Computed values

## mono-H-terminated Ge(111), one H per top-layer Ge, etch step (*Ge)GeCl3 + Cl(g) → *Ge• + GeCl4(g) (Cl• breaking the last Ge-Ge back bond; once the site has reacted with 2 HCl), 1.25 nm² cell
r2SCAN+rVV10 results
germanium-chlorine distance in the transition-state geometry, for the bond that forms: 2.99 angstrom
Ge-Ge interatomic distance at the saddle point, a bond the reaction breaks: 2.59 angstrom
lower limit of the imaginary vibrational frequency at the transition state: 149 cm^-1